First-principles data

crystal, symmetry, theory, result
tetragonal BaCaLa2Pt, P4/mmm, r²SCAN, calculated E_g (with SOC) 0.00 eV
tetragonal La2AuZn4Ge3, P-4m2, r²SCAN, ΔH_f -0.58 eV atom⁻¹
trigonal MgNi2In2, P-3m1, r²SCAN, average Mg Bader charge 1.56 e; average Ni Bader charge -0.87 e; average In Bader charge 0.09 e
orthorhombic SmPS, Pnma, r²SCAN shifted to the HSE06 gap, zero-frequency electronic refractive index 3.14; ε_inf 9.85; refractive index at 589 nm 3.47; birefringence in the long-wavelength limit 0.220; Δn at 589 nm 0.539; direct absorption edge (α = 1 μm⁻¹) 1.48 eV
orthorhombic PdAu3Zn4, Pmma, r²SCAN, minimum gold–zinc bond distance d_min 2.68 angstrom; minimum palladium–zinc bond distance d_min 2.68 angstrom
tetragonal TiNb, P4/nmm, r²SCAN, imaginary part of the dielectric constant due to interband transitions at 0.5 eV 109; imaginary part of the dielectric constant due to interband transitions at 0.75 eV 75; imaginary part of the dielectric constant due to interband transitions at 1 eV 54; imaginary part of the dielectric constant due to interband transitions at 1.25 eV 33; imaginary part of the dielectric constant due to interband transitions at 1.5 eV 22; imaginary part of the dielectric constant due to interband transitions at 2 eV 15
Fe2(SeO4)3, R-3, HSE, calculated band gap E_g 3.95 eV
rhombohedral Ta2VSe4S2, R3m, r²SCAN+rVV10, Ta spin moment magnitude (with SOC) 0.32 μB; V spin moment magnitude (with SOC) 1.12 μB; total spin moment (SOC included) 2.40 μB per formula unit